Calculated properties

formula	case	functional	remark	quadrupole coupling C_Q of ¹⁷O [MHz]	field-gradient asymmetry η
a-InGaZnO4 cooled at a rate of 3 × 10¹² K/s	O atom (bonded to 2 In and 1 Zn at 1.86 to 2.10 Å), quenched structure 8, no defects	r²SCAN	such values missed their lab check; a learned potential made the glass	4.24	0.74